Computed values

Calculations on AlBr₂ (C2/m) with r2SCAN+D3(BJ) (remark: doubtful: it relaxed to a cell whose proportions differ from the given one's by over 8%; without LO-TO splitting) yield a maximum zone-center phonon frequency (no LO-TO splitting) of 477 cm-1.
With DFT (PBEsol), we obtain for Ta2NbCN2 (Pm) a longitudinal wave velocity of the polycrystalline aggregate of 6.677 km/s, an isotropic aggregate VS of 3.792 km/s and a θD^el of 556.4 K.
Calculations on CsH₂As (C2) with DFT (r2SCAN) yield a density ρ of 3.631 g/cc, a mean nearest-neighbour distance of 2.000 Å, an a of 6.265 Å, a lattice constant b of 6.036 Å, a cell length c of 5.075 Å and a conventional unit cell angle β of 90.03 degrees.
With hybrid DFT (HSE06), we obtain for V₂B₃ (Cmcm) (-2% biaxial strain in the (001) plane) a calculated bandgap of 0.00 eV.
With r2SCAN+D3(BJ), we obtain for HOF (P2₁2₁2₁) (at 1 GPa) a volume per atom of 8.7 Å3/atom.
Calculations on HfTiMoCo (P4mm) with DFT (r2SCAN) yield an enthalpy of formation of -0.19 eV atom⁻¹.
With DFT (PBEsol), we obtain for FePtCu₂ (P4mm) (remark: without LO-TO splitting) a maximum zone-center phonon frequency (no LO-TO splitting) of 264 cm-1.
Calculations on Pb₅S₄Te (C2/m) with HSEsol (remark: doubtful) yield a CBM effective mass of 0.15 m_0.
Calculations on CaInCl3 (Cmcm) (on the lattice of CaInBr3) with DFT (r2SCAN) yield a mean nearest-neighbour distance of 2.836 Å and a mean first-shell distance ⟨R⟩ for the Cl site of 2.852 Å.
Calculations on CsLiS₂ (Imm2) with DFT (r2SCAN) (remark: doubtful: it relaxed to a cell whose proportions differ from the given one's by over 8%) yield an enthalpy of formation of -1.00 eV atom⁻¹.
With DFT-LDA, we obtain for RbNa₂Bi (Fm3̄m) a volume per atom of 29.6 Å3/atom.
Calculations on CoSn₂ (cobalt distannide) (I4/mcm) (+2.4% uniaxial strain along [100], other dimensions held) with PET-OMat-S (machine-learned potential) yield a lowest zone-centre optic mode frequency (negative when imaginary) of 92.86 cm-1.
Calculations on MgCoGe (P4/nmm) with rev-vdW-DF2 yield a mean density of states in a window of roughly ±0.2 eV centred on EF of 0.628 states/eV per atom.
With DFT (PBEsol), we obtain for Zn₄Sn₂TeSe₅ (C2/m) a lowest zone-centre optic mode frequency (negative when imaginary) of 40.41 cm-1.
Calculations on HfZrZnGa (I4̄m2) with DFT (PBEsol) yield a lowest zone-centre optic mode frequency (negative when imaginary) of 138.9 cm-1.
With DFT (r2SCAN), we obtain for Ti₃Ni₃GeSi₂ (P6̄2m) (on the lattice of Ti3Pd3GeSi2) (remark: doubtful) a phonon resistivity ρph perpendicular to c at T = 300 K of 258.7 μΩ-cm, a phonon-limited electrical resistivity ρc at 300 K of 109.5 μΩ-cm, a total EPC strength λ of 0.557 and an electron mean free path at 300 K of 1.749 nm.
Calculations on Mg₂NbRh₄In (P4/mmm) with rVV10 yield an enthalpy of formation of -0.55 eV atom⁻¹.
Calculations on Cd₂STe (Pmn2₁) (at 1 GPa) with SCAN+rVV10 yield a calculated minimum direct energy gap of 0.718 eV.
Calculations on Li₃CuCl₄ (R3m) with DFT-LDA (remark: without LO-TO splitting) yield a maximum zone-center phonon frequency (no LO-TO splitting) of 459 cm-1.
Calculations on Sn₂S₃Te (Pm) (on the lattice of W2S3Te) with HSE06+D3(BJ) yield a mean density of states in a window of roughly ±0.2 eV centred on EF of 0.255 states/eV per atom.
Calculations on diamond-cubic Ge (Fd-3m) with hybrid DFT (HSE06) yield a calculated bandgap of 0.83 eV.
With PBEsol+D3(BJ), we obtain for InGa₃Te₃S (P3m1) (remark: doubtful: it includes the strain energy of another functional's geometry) an enthalpy of formation of -0.33 eV atom⁻¹.
With mBEEF, we obtain for Ru₃Zn₂Si (P2/m) a mean density of states in a window of roughly ±0.4 eV centred on EF of 0.881 states/eV per atom.
With LDA (VWN), we obtain for Ti₆AlGaC₂ (Fm3̄m) (remark: doubtful: it includes the strain energy of another functional's geometry) a ΔE_mix vs. Pm3̄m Ti₃AlC and Pm3̄m Ti₃GaC of 0.702 meV atom⁻¹.
With DFT (PBEsol), we obtain for Zn₂Cd₃S₃Te₂ (C2) (remark: doubtful) a direction-averaged optical dielectric constant of 7.688 and a zero-frequency electronic refractive index (directional average) of 2.773.
Calculations on ScGaN₂ (P3m1) with hybrid DFT (HSE06) yield a volume per atom of 12.9 Å3/atom.
Calculations on Ca6HfSe5S3 (Fmm2) with optB88-vdW yield a ΔE_mix vs. Fm3̄m Ca₆HfS₈ and Fm3̄m Ca₆HfSe₈ of 10.55 meV atom⁻¹.
Calculations on Hf₂SnGeO₈ (Cmmm) with DFT (PBEsol) yield a static εr of 18.7.
With GFN1-xTB (tight binding), we obtain for In₂Ga₃BP₆ (Pmm2) (remark: without LO-TO splitting) a maximum zone-center phonon frequency (no LO-TO splitting) of 565 cm-1.
Calculations on La₂IrTe (R3̄m) with BEEF-vdW yield a volume per atom of 31.0 Å3/atom.
With AK13, we obtain for BaSrIn₄O₈ (Pm) a CBM effective mass of 0.50 m_0.
Calculations on InGaAlSbP4 (Pm) with hybrid DFT (HSE06) (remark: doubtful: the cell and its end members may not have kept one structure) yield a ΔE_mix vs. Amm2 InGaAl₂P₄ and Amm2 InGaSb₂P₄ of 62.73 meV atom⁻¹.